{"formula": "BiSbTe3", "sg": "P2/m", "case": "phosphorus interstitial defect (P(i)), atomically ordered alloy", "xc": "HSE06 hybrid DFT", "distance from the P atom to its nearest neighbour, Te (charge +3) [Å]": 2.51, "distance from the P atom to its nearest neighbour, Te (charge -1) [Å]": 2.46}
{"formula": "Ca_W in free-standing monolayer 2H-WSe2", "xc": "r²SCAN+rVV10", "remark": "a lower bound, as the guest's own compounds aren't counted; not checked against measurements", "formation energy when neutral (W-rich, with Ca from fcc Ca) [eV]": 1.48, "formation energy when neutral (Se-rich, with Ca from fcc Ca) [eV]": -0.14}